{"compound": "Ag1 Pd3 Pt1", "space_group": "C2/m, monoclinic", "method": "r²SCAN + spin-orbit coupling", "magnetic anisotropy constant [MJ/m³]": 4.77, "magnetic anisotropy energy [meV per magnetic atom]": 0.58}
{"compound": "TaNb4Mn5", "space_group": "P4/mmm", "method": "r2SCAN", "energy above hull [meV/atom]": 50}
{"compound": "Cs3 Li1 O16 Ti7", "space_group": "P1, triclinic", "system": "Ba atom occupying a Cs lattice site, site 1a at 0.69 0.32 1.02", "method": "DD-RSH-CAM", "remark": "further charges may be stable", "transition level below conduction band (+1/0) [eV]": 1.48}
{"compound": "Mg1 N2 Zn2", "space_group": "P-3m1, trigonal", "system": "Fe atom occupying a Mg lattice site, in equilibrium with the phases into which the crystal would decompose", "method": "r²SCAN with HSE06 band edges", "remark": "further charges may be stable", "formation energy with Fermi level at valence band top (charge +1) [eV]": 0.20}
{"compound": "melilite-type Sr2MgGe2O7", "system": "mobile holes (h⁺)", "method": "HSE06 + spin-orbit coupling", "remark": "The holes are so heavy that they may hop rather than move in bands, which the calculation assumes", "highest power factor over relaxation time (300 K) [×10¹⁰ W/(m K² s)]": 16, "highest power factor over relaxation time (600 K) [×10¹⁰ W/(m K² s)]": 16, "highest power factor over relaxation time (900 K) [×10¹⁰ W/(m K² s)]": 15}
{"compound": "amorphous Ti0.8Zr0.2O2 on GaN", "method": "r2SCAN", "remark": "a learned potential made the glass", "insulator density [g/cm³]": 3.674, "insulator's optical permittivity": 4.590}
{"compound": "Ce4 S8 Tl1", "space_group": "C2/m, monoclinic", "method": "HSE06", "sizes of the largest moments within atomic spheres (Ce) [μB]": 0.99}
{"compound": "orthorhombic aluminium molybdate", "system": "neutral Mo monovacancy, site 8d at 0.15 0.1 0.38, Mo-rich", "method": "r2SCAN", "formation energy [eV]": 12.51}